6H-perovskite Ba3CaO9Ru2 | DFT-r2SCAN | volumetric mass density 6.01 g/cm^3 | energy relative to the most stable decomposition products -73 meV/atom | cohesive energy per atom 5.47 eV per atom
monoclinic CaCoLaNbO6 [Pc] | r2SCAN+U | volumetric mass density 5.71 g/cm^3 | energy relative to the most stable decomposition products -6 meV/atom
Zr2Si [P-62m] | DFT-r2SCAN | volumetric mass density 5.88 g/cm^3 | energy relative to the most stable decomposition products 56 meV/atom | cohesive energy per atom 6.12 eV per atom | DOS(EF) 0.56 per eV per atom; vs experimental value: Zr2Si (C16, I4/mcm): density = 6 g/cm³
hexagonal MoSe8W3 [P-6m2] | r2SCAN+D4 | volumetric mass density 8.50 g/cm^3 | energy relative to the most stable decomposition products 2 meV/atom
spiroffite-type Co2O8Te3 | DFT-r2SCAN | volumetric mass density 5.54 g/cm^3 | energy relative to the most stable decomposition products 7 meV/atom | cohesive energy per atom 4.13 eV per atom
orthorhombic Sc2Se [Pnma] | DFT-r2SCAN | volumetric mass density 4.56 g/cm^3 | energy relative to the most stable decomposition products 89 meV/atom | cohesive energy per atom 4.66 eV per atom | DOS(EF) 0.84 per eV per atom
La2CuTe4 [P21] | r2SCAN+rVV10 | volumetric mass density 6.62 g/cm^3 | energy relative to the most stable decomposition products 33 meV/atom | cohesive energy per atom 4.58 eV per atom | DOS(EF) 0.07 per eV per atom; vs experimental value: Cu0.5LaTe2 (alloy, orthorhombic, Pbcm): density = 6.84 g/cm³ (X-ray density)
tetragonal Al4Ca [I4/mmm] | r2SCAN+rVV10 | volumetric mass density 2.35 g/cm^3 | energy relative to the most stable decomposition products 8 meV/atom | cohesive energy per atom 3.65 eV per atom | DOS(EF) 0.29 per eV per atom; vs experimental value: Al4Ca (phase not stated): density = 2.33 g/cm³ (X-ray density)
rhombohedral C4NTi8 [R-3m] | DFT-r2SCAN | volumetric mass density 4.67 g/cm^3 | energy relative to the most stable decomposition products 15 meV/atom | cohesive energy per atom 6.60 eV per atom | DOS(EF) 0.39 per eV per atom
Ti4AlC3 [P63/mmc] | DFT-PBEsol | volumetric mass density 4.47 g/cm^3 | energy relative to the most stable decomposition products 1 meV/atom | DOS(EF) 0.25 per eV per atom
monoclinic Ir3Si5 [P21/c] | DFT-r2SCAN | volumetric mass density 10.07 g/cm^3 | energy relative to the most stable decomposition products -48 meV/atom | cohesive energy per atom 6.25 eV per atom; vs experimental value: density = 10.17 g/cm³ (monoclinic)
rhombohedral Cu16Gd15O48Sc [R3] | DFT-HSE06 | volumetric mass density 8.03 g/cm^3 | energy relative to the most stable decomposition products 134 meV/atom
trigonal CaF6Ni2 [P-31m] | DFT-r2SCAN | volumetric mass density 3.96 g/cm^3 | energy relative to the most stable decomposition products 17 meV/atom | cohesive energy per atom 4.75 eV per atom
Ruddlesden-Popper CoO4Sr2 | DFT-r2SCAN | volumetric mass density 5.54 g/cm^3 | energy relative to the most stable decomposition products 18 meV/atom | cohesive energy per atom 5.11 eV per atom | DOS(EF) 0.29 per eV per atom
triclinic CaLa8O24Sc7 [P-1] | DFT-PBEsol | volumetric mass density 5.77 g/cm^3 | energy relative to the most stable decomposition products 38 meV/atom | DOS(EF) 0.45 per eV per atom
hexagonal N2SnZr3 [P63/mmc] | DFT-r2SCAN | volumetric mass density 7.54 g/cm^3 | energy relative to the most stable decomposition products 41 meV/atom | cohesive energy per atom 6.43 eV per atom | DOS(EF) 0.29 per eV per atom